With PET-OMAD-S (machine-learned potential), we obtain for Ag₃Cu₃NbTa [P4mm] a lowest optical-branch frequency at the BZ center (negative for an imaginary mode) of 45.04 cm⁻¹.
With DFT-r2SCAN, we obtain for ordered Cd<sub>0.8</sub>Zn<sub>0.2</sub>S [I-4m2] a lowest optical-branch frequency at the BZ center (negative for an imaginary mode) of 42.16 cm⁻¹, an orientation-averaged phonon thermal conductivity at 300 K of 8.604 W m⁻¹ K⁻¹, a basal-plane (⊥ c) lattice thermal conductivity at T = 300 K of 9.383 W m⁻¹ K⁻¹ and an orientation-averaged phonon thermal conductivity at 300 K for isotopically pure material of 8.922 W m⁻¹ K⁻¹.
With DFT-PBEsol, we obtain for RbAlO2 [I-42d] a lowest optical-branch frequency at the BZ center (negative for an imaginary mode) of 69.34 cm⁻¹, a mean clamped-ion dielectric constant of 2.904, a long-wavelength index of refraction (isotropic average) of 1.704 and a birefringence Δn (n<sub>e</sub> − n<sub>o</sub>) of -0.010.
With DFT-r2SCAN, we obtain for SrAu2AlSn [Imm2] a lowest optical-branch frequency at the BZ center (negative for an imaginary mode) of 29.83 cm⁻¹.